Crystal; Symmetry; Functional; Volume [Å³/atom]
LiCdInSe3; Cm; LDA; 26